With DFT-HSE06, we obtain for SnTaV2O8 (space group Cmmm) a calculated least direct gap of 0.99 eV.

Calculations on ScRb₂CsCl₆ (space group P2₁/c, no. 14) with DFT-HSE06 yield a calculated least direct gap of 5.77 eV and a calculated band gap with spin-orbit coupling of 5.67 eV.

Calculations on K₄IO₆ (space group R3̄c, no. 167) with DFT-HSE06 yield a calculated least direct gap of 0.78 eV.

Calculations on InCuK₂Cl₆ (space group Fm3̄m, no. 225) with DFT-HSE06 yield a calculated least direct gap of 1.26 eV, a calculated band gap with spin-orbit coupling of 1.25 eV and a calculated least direct gap with spin-orbit coupling of 1.25 eV.

With DFT-HSE06, we obtain for ThH2S (space group Pmmn) a calculated least direct gap of 2.64 eV, a calculated band gap with spin-orbit coupling of 2.58 eV and a calculated least direct gap with spin-orbit coupling of 2.58 eV.

Calculations on 15R-zinc(II) sulfide with DFT-r2SCAN yield a calculated least direct gap of 2.73 eV. In the lab, ZnS (β, zincblende, F-43m) shows a band gap of 3.84 eV.

With DFT-HSE06, we obtain for Mg₃GeTe₄ (space group I4̄2m, no. 121) a calculated least direct gap of 2.21 eV, a calculated band gap with spin-orbit coupling of 1.52 eV and a calculated least direct gap with spin-orbit coupling of 2.17 eV.

With DFT-HSE06, we obtain for NpKRb₂Se₄ (space group P2/m, no. 10) a calculated least direct gap of 1.00 eV.

With r2SCAN+rVV10, we obtain for Ba₂H₂Po (space group I4/mmm, no. 139) a calculated least direct gap of 1.77 eV and a calculated band gap with spin-orbit coupling of 1.13 eV.

Calculations on KTl2WCl8 (space group P2/m) with r2SCAN+U+rVV10 yield a calculated least direct gap of 0.83 eV and a calculated band gap with spin-orbit coupling of 0.76 eV.

Calculations on Sr₅Br₈Cl₂ (space group P4/n, no. 85) with DFT-HSE06 yield a calculated least direct gap of 5.80 eV, a calculated band gap with spin-orbit coupling of 5.66 eV and a calculated least direct gap with spin-orbit coupling of 5.66 eV.

With DFT-HSE06, we obtain for TcCs₂OF₅ (space group I4mm, no. 107) a calculated least direct gap of 2.14 eV.

With DFT-HSE06, we obtain for TmHBrCl (space group P6₃mc, no. 186) (remark: 4f levels left out) a calculated least direct gap of 5.07 eV.

With GW (G₀W₀@r2SCAN), we obtain for ordered inverse spinel magnesium orthostannate (space group P4₁22, no. 91) a calculated least direct gap of 5.89 eV, a quasiparticle weight at valence top of 0.79, a quasiparticle weight at conduction bottom of 0.85, a calculated band gap with spin-orbit coupling of 5.79 eV and a calculated least direct gap with spin-orbit coupling of 5.89 eV.

With DFT-HSE06, we obtain for RbOH (rubidium hydroxide) (space group P2₁/m, no. 11) a calculated least direct gap of 5.00 eV and a calculated band gap with spin-orbit coupling of 4.93 eV.

Calculations on HgZnCoF6 (space group P-31c) with DFT-HSE06 yield a calculated least direct gap of 2.49 eV and a calculated band gap with spin-orbit coupling of 2.49 eV.